{"formula": "Mg-Y-Sc compound MgY2Sc", "sg": "P4/mmm, no. 123", "xc": "PET-MAD-S 1.6 (machine-learned potential)", "Hill shear modulus [GPa]": 14.52, "polycrystalline Young's modulus (Hill) [GPa]": 38.75, "elastic modulus C11 [GPa]": 60.88, "elastic modulus C12 [GPa]": 22.27, "elastic modulus C13 [GPa]": 38.15, "elastic modulus C33 [GPa]": 38.38}